Calculated properties

When an O vacancy near the interface of amorphous Al2O3 on amorphous InGa3Zn2O8 (2.3 Å into the amorphous InGa3Zn2O8 from interface 2, total charge +1, reaction: H in the O vacancy → the vacancy + H on a nearby anion) is calculated with HISS + transition-state theory with a kT/h prefactor (remark: one path at one site in one model; the products have a lower arrangement; not checked against measurements), the log10 of the zero-point-corrected reverse rate per second (at 125 °C) is 4.6 and the log10 of the zero-point-corrected reverse rate per second (at 400 °C) is 8.3.
We ran transition-state theory on r2SCAN+rVV10 on tricarbonyl(trimethylenemethane)ruthenium adsorbed on a full inhibitor layer of butylphosphonic acid (bound by BuPO3H2 + OH* → PC4H10O3* + H2O; 3.4 per nm²) on amorphous SiO2 with 4.1 OH per nm² (1.45 nm² cell, gas at 10 Pa) (remark: not checked against measurements; one patch of a glass that a learned potential made; the slab has a lower form; with estimated vibrations) and found that its log10 of the equilibrium fractional coverage by the intact molecule, ignoring reactions (250 °C) is -8.1.
When the gas-phase ion-pair formation e⁻ + SO2I2 → SOI2⁺ (rearranged) + O⁻ + e⁻ is calculated with ωB97M-V//ωB97X-D3(BJ) (remark: not checked against measurements), the thermochemical threshold energy at 0 K is 11.84 eV.
We ran r2SCAN ΔSCF on an O atom (neighbours Ga at 1.81 Å (which has 4 O), Ga at 1.94 Å (5 O), In at 2.07 Å (5 O)) in a-InGaZnO₄ (defect-free, quenched sample 6) (remark: not checked against measurements; a learned potential made the glass) and found that its core-level O 1s binding-energy shift (relative to its element's mean in the defect-free film) is 0.32 eV.
When the recoil ejection of N from the surface of β-Si3N4(0001) with 6.0 F and 6.0 NH per nm² (kick along the outward normal to the N atom, which has 3 N-Si bonds to the surface and lies 1.13 Å below the highest atom, 1.50 nm² cell at 0 K) is calculated with PBEsol on r2SCAN geometries (remark: not checked against measurements), the frozen-atom removal energy (to take neutral N far away with every atom frozen) is 11.85 eV.
When the Niᵢ defect in BN in No. 216 (neutral) is calculated with r²SCAN (remark: rough, as a distortion around the defect is nearly unstable), the stretching force constant between Ni and B (the 4th nearest B) is 5.3 eV/Å².
When a full inhibitor layer of pyridine (bound by pyridine → pyridine*) on bare Ru(0001) (1.57 nm² cell, 2.5 molecules per nm²) is calculated with RPBE//r2SCAN+rVV10 (remark: r2SCAN+rVV10 missed its lab check on layers' densities and losses), the mean reaction energy per molecule is -0.27 eV and the reaction energy of putting back the most weakly held molecule is -0.01 eV.
When Al(C₂H₅)₂(acac) adsorbed on Al/Ir-terminated IrAl(110) (acac: acetylacetonate) is calculated with detailed balance with unit sticking on optB88-vdW//rev-vdW-DF2 (remark: the same calculation in rev-vdW-DF2 missed its lab check on binding energies; a bond is so stretched that an adsorbate may be little more than its pieces), the log10 of the desorption rate constant in s⁻¹ (200 °C) is 3.2, the log10 of the desorption rate constant in s⁻¹ (300 °C) is 6.6 and the log10 of the desorption rate constant in s⁻¹ (400 °C) is 8.9.
When gaseous TiClI (name: chloroiodotitanium) is calculated with ωB97M-V//ωB97X-D3(BJ) (remark: not checked against measurements; a ground state's spin is unsure; probably a little low, as the bonds to iodine come out too short), the anion vertical detachment energy is 1.59 eV.
When the aqueous cleavage of the Sn-O bond of Sn(CH3)(OH)2-OSn(OH)2CH3 (a cluster model of a tin-oxo resist) by two HF (3 further explicit waters, etchant at 1 mol/L, its parts already together, a path on which the metal first binds the new group) is calculated with r2SCAN-D4/SMD//B3LYP-D4 (remark: this method missed its lab check; includes the metal's uptake of water; the metal may hold too few waters; forms with a further bridge, which can be much lower, were left out), the Gibbs energy of the reactant complex relative to the separated reactants (25 °C) is -37.3 kJ/mol, the Gibbs energy of the first transition state relative to the separated reactants (Sn-F forms, 25 °C) is 2.0 kJ/mol, the Gibbs energy of the first intermediate relative to the separated reactants (with the bond whole and a new group other than water on the metal, 25 °C) is -30.0 kJ/mol, the Gibbs energy of the second intermediate relative to the separated reactants (with the bond whole and a new group other than water on the metal, 25 °C) is -53.7 kJ/mol, the Gibbs energy of the third intermediate relative to the separated reactants (with the bond whole and a new group other than water on the metal, 25 °C) is -79.1 kJ/mol and the Gibbs energy of the fourth transition state relative to the separated reactants (3 H transfers, 25 °C) is -56.2 kJ/mol.
We ran r2SCAN+rVV10//rev-vdW-DF2 on CHNH₂ on Al-terminated Al₃Ti(110) (remark: the same calculation in rev-vdW-DF2 missed its lab check) and found that its formation energy (against CH4(g), NH3(g) and H2(g)) is 1.54 eV.
When the gas-phase ion-pair formation e⁻ + Zr(MeCp)Me(OMe) → Zr(MeCp)(OMe)⁺ + CH3⁻ + e⁻ is calculated with PBE0-D3(BJ)//ωB97X-D3(BJ) (remark: not checked against measurements), the thermochemical threshold energy at 0 K is 8.57 eV.